First-principles data

Compound; Symmetry; Case; Method; Remark; Surface formation energy [J m-2]
GdCo3B2(10-10) surface; P6/mmm; -; DFT (r2SCAN); -; 2.6
AsTe; Fm-3m; (210) surface; DFT (r2SCAN); -; 0.2
Al2SnTe(110) surface; I-42d; -; r2SCAN+rVV10; -; 0.7
Cr3IrN(310) surface; Pm-3m; -; DFT (r2SCAN); -; 2.4
Rb4MgCl6(10-10) surface; R-3c; -; r2SCAN+rVV10; -; 0.3
Fe3AlGe; R-3m; (10-11) surface; DFT (r2SCAN); -; 1.8
Mn2FePb3(041) surface; Cmmm; -; DFT (r2SCAN); -; 0.8
ScHf3S6; C2/m; (10-1) surface; DFT (PBEsol); -; 0.6
Sc5SbTe4(100) surface; I4/m; -; DFT (r2SCAN); perhaps lowered by a distortion; 0.5
Zr2Pd3Cd(112) surface; P4mm; -; DFT (r2SCAN); -; 1.7
perovskite SrHfS3; Pnma; (121) surface; DFT (r2SCAN); -; 0.7
GaSn2Sb(100) surface; I-42d; -; r2SCAN+rVV10; -; 0.7
Fe3CoGa(10-10) surface; R-3m; -; DFT (r2SCAN); -; 2.4
TbTa2Os2(105) surface; I4/mmm; -; DFT (PBEsol); -; 2.2
UCl4F(210) surface; I4/m; -; r2SCAN+rVV10; -; 0.1
RuIn3Al8Sb12(10-1) surface; P1; -; r2SCAN+rVV10; may be polar; 0.8